crystal	symmetry	case	method	calculated bandgap energy [eV]	observed
rubidium lithium cadmium fluoride Rb2LiCdF6	Fm-3m	-	OFR2	0.00	-
Cs2SeCl2Br4	I4/mmm	-	MS2	2.40	-
CoAuCu2In8	I4/mmm	-	MS-PBEl	0.00	-
Mg2SiO4	P-3m1	-2.4% biaxial strain in the (0001) plane	PBEsol+D3(BJ)	4.99	unstrained Mg2SiO4 (forsterite, Pnma): band gap 8.8 eV (298 K, approximate value)
strontium copper zinc antimonide Sr2CuZn2Sb3	P63/mmc	at 0.5 GPa	GGA-PBEsol	0.00	-
TaTi3Bi2P2	P3m1	-	WC	0.00	-
Au2In2Sb	P-3m1	-2% biaxial strain in the (0001) plane	PBEsol+D3	0.00	-
CH4N2Se	Pmc21	-	HISS	4.46	-